DFT results

WMoSTe3 (space group #156), neutral S self-interstitial, 24-atom cell, from the pure elements; MACE-MPA-0 (machine-learned potential) (remark: doubtful: it includes the strain energy of another functional's geometry); defect formation energy 1.69 eV
Li2VAlO4(100) surface (space group #59), 6.1 Å film; r2SCAN+D3(BJ)-ATM; largest spin moment on one atom 1.441 μB
YInN2 (space group #164), substitutional O on the N site (next to 3 In and 3 Y), 5.56% O; r²SCAN; lattice constant a 3.393 Å; lattice constant c 16.45 Å; mean distance from the doped site to its 6 nearest neighbours 2.442 Å; change in volume per atom 0.065 %
cubic InN, neutral vacancy on the N sublattice, 32-atom cell, In-rich; PBE+D3(BJ) (remark: doubtful: it includes the strain energy of another functional's geometry); defect formation energy 1.46 eV
ordered InSb0.75As0.25 (space group #215), neutral vacancy on the As sublattice, 32-atom cell, from the pure elements; PBE; defect formation energy 2.24 eV
perovskite-type ScRh3B, neutral Sc antisite on the Rh site, 40-atom cell; PBE; density of states within about 0.4 eV of the Fermi level 0.408 states/eV per atom
HfTiC(100) surface (space group #65), 3.5 Å film; PBE; surface energy 2.20 J/m2
ordered SnS1.5Se0.5 (space group #44), substitutional Cl on the Se site, 1 in 4; PBEsol; calculated widest gap near the Fermi level 0.461 eV; calculated gap between filled and empty levels 0.000 eV
InGaAl2O6 (space group #146); MS2 (remark: doubtful: it includes the strain energy of another functional's geometry); energy of formation -2.37 eV/atom
HfZr2N2 (space group P2/m); PET-MAD-S 1.6 (machine-learned potential); highest zone-centre vibration of the computed cell 478.2 cm⁻¹; energy of mixing from Hf3N2 and Zr3N2 in the R-3m structure -7.666 meV/atom
Sc2InN3 (space group #139); PET-OMat-S (machine-learned potential); volume 12.1 Å³/atom
L12 FeNi3 (space group #221); LDA; net moment 1.20 μB/atom; vs experimental value: saturation moment per atom 1.2 μB (Cu3Au type, ordered, approximate)
ordered Mo0.75W0.25Te2, 2D sheet; rSCAN (remark: doubtful: it includes the strain energy of another functional's geometry); energy of mixing from MoTe2 and WTe2 as such sheets -1.250 meV/atom
cubic SrSi2, neutral vacancy on the Sr sublattice, 24-atom cell, Sr-rich; LDA (remark: doubtful: it includes the strain energy of another functional's geometry); defect formation energy 2.99 eV
D019 Ti3Al, substitutional Hf on the Ti site, under -2.25% of biaxial strain in the (0001) plane, 1 in 18; PBEsol; calculated gap between filled and empty levels 0.000 eV
Pd4Se3O (space group #121); MACE-MPA-0 (machine-learned potential); energy of formation -0.33 eV/atom
Ge2Sb2Te5 (space group Cm), (010) surface, 6.0 Å film; PBEsol; calculated band gap 0.50 eV; vs experimental value: bulk Ge2Sb2Te5 (phase not stated): optical gap 0.5 eV (polycrystal, optical absorption)
Ga5AlN5P (space group #146), neutral P antisite on the N site (site 3 of 3), 24-atom cell, from the pure elements; LDA (remark: doubtful: it includes the strain energy of another functional's geometry); defect formation energy 2.46 eV
SnSi2HfO8 (space group #47); revTPSS; calculated band gap 2.08 eV
CoB (space group Pnma), (010) surface, 7.6 Å film; PBEsol (remark: doubtful); density of states within about 0.2 eV of the Fermi level 0.311 states/eV per atom
CSi3(11-20) surface (space group #156), 6.8 Å film; PBEsol; surface energy 0.79 J/m2
SrCaSn2O6 (space group #225); SevenNet-l3i5 (machine-learned potential); elastic Debye temperature 544.1 K
GeBi2Te4, sheet; HSE06@PBE (remark: doubtful); electron affinity 4.53 eV
NiSi, (100) film, about 10 Å thick, with Ge for the outermost Si; PBEsol; mean distance to the nearest neighbour 2.288 Å; height between the outermost atoms 9.608 Å; distance from a replaced site to the nearest atom of the rest of the film 2.390 Å
TaWMo (space group #42); PBE; lattice constant a 3.208 Å; lattice constant b 4.584 Å; lattice constant c 13.53 Å; density 15.38 g/cm³; mean distance to the nearest neighbour 2.738 Å; shortest distance between two atoms 2.713 Å
KTaO3 (space group Pm-3m), neutral Ta vacancy, 40-atom cell, from the pure elements; r²SCAN; defect formation energy 19.55 eV
ordered Si1.5Ge0.5C(100) surface (space group #44), 8.0 Å film; MACE-MPA-0 (machine-learned potential); surface energy 1.30 J/m2
InAl2Sb3 (space group P3m1), neutral In-on-Al antisite (site 2 of 2), 24-atom cell, from the pure elements; PBE; defect formation energy 0.10 eV
AgC (space group #194); LAK; density of states within about 0.4 eV of the Fermi level 0.264 states/eV per atom
AlGa5Te5Se, 2D sheet; r²SCAN; ionization energy 5.44 eV
GeSiN2O (space group #9); SevenNet-l3i5 (machine-learned potential); volume 13.1 Å³/atom
LaEuVPO8 (space group #119); PET-OMat-S (machine-learned potential); elastic constant C44 31.89 GPa; highest zone-centre vibration of the computed cell 943.7 cm⁻¹; energy of mixing from LaEuV2O8 and LaEuP2O8 in the I-4m2 structure 7.695 meV/atom; Poisson's ratio (Hill average) 0.340; longitudinal speed of sound in a polycrystal 5.465 km/s; transverse speed of sound in a polycrystal 2.689 km/s